First-principles data

[RPBE ΔSCF on r2SCAN+rVV10 geometries] Ru(0001) slab with an ordered (2×2) overlayer of O adatoms in threefold hcp positions (¼ monolayer), Co atom (bonded to 7 C, and to 2 Ru of the surface) of intact adsorbed CoCp(CO)2, coverage 0.99 per nm² (remark: its lab check passed, but had no case like this; its calibration, in a metal, may not carry over; less sure for a transition metal in a compound): binding energy Eb of the cobalt 2p3/2 level with respect to the Fermi energy after calibration to one experimental line = 779.18 eV
[r2SCAN] hexagonal MoP (P-6m2, hexagonal), free-standing (0001) slab, 1.11 nm thick,, 7 atomic layers, both faces Mo-terminated, with 5.5 O atoms/nm² adsorbed in an ordered layer on the top face: density of states at the Fermi energy per conductor atom = 0.722 states/(eV atom)
[ωB97X-D3(BJ)] gaseous Fe(C2Me2)(CO)3⁺, quartet, cation of: (2-butyne)tricarbonyliron (remark: a ground state's spin is unsure): shortest Fe–C bond length (central atom to ligand) = 1.982 Å, longest centre–ligand distance r_max(Fe–C) = 2.269 Å, smallest ∠(C–Fe–C) = 107 deg, θ_max(C–Fe–C) = 112 deg, smallest C-Fe-C2Me2 angle = 108 degrees, largest C-Fe-C2Me2 angle = 113 degrees
[HSE06] wurtzite GaN (P63mc), In on Ga's site next to a vacancy of N, net spin 1 μB at charge +2 and 0 μB at charge +1 (remark: such barriers missed their lab check, and real ones can be far lower): classical barrier for electron capture at charge state +2 (configuration-coordinate diagram) = 1.52 eV, Marcus electron-capture barrier, q = +2 = 1.95 eV, classical hole capture barrier at charge +1 from the configuration coordinate diagram = 0.14 eV, hole capture barrier from Marcus theory (initial charge state +1) = 0.14 eV
[rev-vdW-DF2] WC-type RuB: nearest-neighbour B-B distance = 2.854 Å, d_min(B-Ru) = 2.182 Å, nearest-neighbour Ru-Ru distance = 2.854 Å
[optB88-vdW//rev-vdW-DF2] NH3 adsorbed on Rh(111) precovered with 7.9 NH per nm², 1.01 nm² cell (remark: the same calculation in rev-vdW-DF2 missed its lab check on clean surfaces): adsorption energy E_ads (negative = bound) = -0.36 eV
[ωB97M-V//r2SCAN+rVV10] amorphous WO3 with 4.1 OH per nm² (a model of tungsten's native oxide), inhibitor layer of (dimethylamino)trimethylsilane (bound by SiMe3(NMe2) + H* → SiC3H9* + C2H7N), 1.46 nm² cell (remark: r2SCAN+rVV10 missed its lab check on layers' densities and losses; one patch of a glass that a learned potential made; sensitive to the site): reaction energy per added molecule from 0 to 0.7 per nm² = -1.24 eV, reaction energy per added molecule from 0.7 to 1.4 per nm² = -1.15 eV, reaction energy per added molecule from 1.4 to 2 per nm² = -1.15 eV, reaction energy per added molecule from 2 to 2.7 per nm² = -0.41 eV, reaction energy per added molecule from 2.7 to 3.4 per nm² = 0.69 eV
[optB88-vdW//r2SCAN+rVV10] amorphous HfO2 with a surface F density of 6.7 nm⁻², inhibitor layer of aniline (bound by aniline → aniline*), 1.19 nm² cell (remark: r2SCAN+rVV10 missed its lab check on layers' densities and losses; one patch of a glass that a learned potential made; the slab has a lower form): reaction energy per added molecule from 0 to 0.8 per nm² = -1.51 eV, reaction energy per added molecule from 0.8 to 1.7 per nm² = -1.62 eV, reaction energy per added molecule from 1.7 to 2.5 per nm² = -1.59 eV, reaction energy per added molecule from 2.5 to 3.3 per nm² = -1.13 eV, reaction energy per added molecule from 3.3 to 4.2 per nm² = -0.60 eV
[RPBE + Boltzmann transport with electron-phonon scattering] tetragonal HfAu (P4/nmm, tetragonal) (remark: the same calculation in r2SCAN missed its lab check on Hall coefficients for a constant mean free path): ordinary Hall coefficient for B ∥ a and ωcτ ≪ 1 at 295 K (RH < 0 for electrons) = -0.057 ×10⁻¹⁰ m³/C, 295 K low-field ordinary Hall coefficient (B along c, electrons negative, holes positive) = 1.51 ×10⁻¹⁰ m³/C, directional mean of the ordinary Hall coefficient for ωcτ ≪ 1 at 295 K (RH < 0 for electrons) = 0.467 ×10⁻¹⁰ m³/C, phonon-limited Hall mobility at 295 K from direction-averaged transport coefficients = 2.7 cm² V⁻¹ s⁻¹
[r2SCAN-D4//ωB97X-D3(BJ)] gas-phase oxidative-addition pathway from RhCl(CO)2 + CH3CH2I to Rh(C2H5)ClI(CO)2 (remark: the same calculation in ωB97M-V missed its lab check on transition metals' reaction enthalpies): enthalpy change from reactants to products at 298 K = -78.3 kJ/mol
[r2SCAN+rVV10//rev-vdW-DF2] reaction SiClCH3* → SiCH3* + Cl* on Si-terminated ZrSi2(021) (axes c < a < b) (remark: not checked against measurements): ΔE_rxn (species adsorbed separately) = -0.78 eV
[r2SCAN] a-InGaZnO4 obtained at a quenching rate of 3 K ps⁻¹, Ga atom (bonded to 4 O at 1.83 to 1.87 Å), defect-free, quenched sample 2 (remark: such values missed their lab check; a learned potential made the glass): ⁷¹Ga C_Q = 9.8 MHz, EFG asymmetry parameter η = 0.65
[r2SCAN+rVV10//rev-vdW-DF2] reaction 2 Ir(EtCp)(cod)(g) + 9 Al(CH3)3(g) → Ir2Al9(s) + 57/2 C2H4(g) + 9/2 H2(g), cod: 1,5-cyclooctadiene (remark: this method missed its lab check, putting depositions too far uphill): electronic contribution to the reaction energy = 14.54 eV, Gibbs free energy of reaction at 200 °C and 1 bar partial pressure of each gas = -0.56 eV, Gibbs free energy of reaction at 300 °C and 1 bar partial pressure of each gas = -3.40 eV, Gibbs free energy of reaction at 400 °C and 1 bar partial pressure of each gas = -6.20 eV
[rev-vdW-DF2//r2SCAN+rVV10] OH-terminated amorphous SiO2 (4.1 OH nm⁻²), tetrakis(dimethylamido)zirconium adsorbed on a full inhibitor layer of bis(dimethylamino)dimethylsilane (bound by SiMe2(NMe2)2 + H* → SiC4H12N* + C2H7N; 2.1 per nm²), less one molecule per cell,, 1.45 nm² cell (remark: not checked against measurements; one patch of a glass that a learned potential made; the reference layer relaxed to a lower form; the slab has a lower form): molecular adsorption energy (negative if bound) = -0.69 eV
[r2SCAN+rVV10] Hf(OiPr)4 adsorbed on hydroxylated α-Al2O3(0001), with 15.3 bridging OH per nm², coverage 0.73 per nm², intact (remark: not checked against measurements; counts from the monomer, though the vapour can be largely dimers): adsorption energy (negative if bound) = -2.22 eV
[r2SCAN+rVV10] amorphous Si3N4 with surface concentrations [F] = 4.3 nm⁻² and [NH] = 4.3 nm⁻², etch step (*N)3SiF + HF(g) → (*N)2SiF2 + *NH (HF breaking the Si-N back bond), at the Si that starts bonded to F at 1.58, N at 1.73, N at 1.77 and N at 1.80 Å, whose 1.80 Å bond breaks, 1.16 nm² cell (remark: one patch of a glass that a learned potential made; one site of one small amorphous model; the surface is metastable, as it has a lower form): Si-F distance at the transition state (a bond that the reaction forms) = 2.11 Å, N-H distance at the transition state (a bond that the reaction forms) = 1.33 Å, scissile F–H bond length in the transition structure = 1.11 Å, scissile Si–N bond length in the transition structure = 1.95 Å, lower bound on the imaginary frequency of the transition state = 485 cm⁻¹
[ωB97M-V//ωB97X-D3(BJ)] bond cleavage in isolated MoH(CO)2⁻ giving MoH(CO)⁻ + CO (remark: not checked against measurements; a ground state's spin is unsure): ΔE_diss(0 K) = 2.12 eV
[r2SCAN ΔSCF] diamond cubic Si (Fd-3m, cubic), substitutional Te atom, charge 0, atom: Si with 3 Si at 2.34 Å and 1 Te at 2.64 Å, 2.6 Å from the defect (remark: such values missed their lab check; one k-point can split like atoms by about 0.3 eV; the frozen core may make Si's shifts 10 to 20% too large; less sure, as charge may have moved towards the hole): Si 2p binding energy shift with respect to the pristine bulk = 0.28 eV, screening contribution to the Si 2p binding-energy shift with respect to the pristine crystal = -0.39 eV
[LDA] wurtzite AlN doped with 33.3% Y on the cation sites, (0001) film at -2% biaxial strain, one quasi-random Al32Y16N48 cell (remark: the same calculation in r2SCAN+rVV10 missed its lab check): kt² = 10.1 %
[PBE0-D3(BJ)//ωB97X-D3(BJ)] gaseous BH2(OH), name: hydroxyborane (remark: not checked against measurements): IE_v = 11.78 eV, IP_ad = 10.79 eV
[ωB97M-V//ωB97X-D3(BJ)] the gas-phase dissociation POF2⁻ → PF2 + O⁻ (remark: not checked against measurements): ΔE_diss(0 K) = 6.93 eV
[r2SCAN] wurtzite-structure AlN containing 25 at.% zinc and 25 at.% silicon relative to total cations, stress-free, one quasi-random Al24Zn12Si12N48 cell (remark: the same calculation in HSE06 missed its lab check): theoretical bandgap energy (counting any defect levels) = 2.75 eV
[scalar-relativistic LDA] isolated neutral Fe–W diatomic system, lowest electronic state found, spin-unrestricted (remark: unlike r2SCAN's): net number of unpaired spins at a separation of 0.4 Å = 0.00
[ωB97M-V//ωB97X-D3(BJ)] gas-phase dissociation S(OH)(OEt) → S(OH) + OEt (remark: not checked against measurements; a structure keeps a stray imaginary mode): bond dissociation energy (BDE) at 0 K = 2.72 eV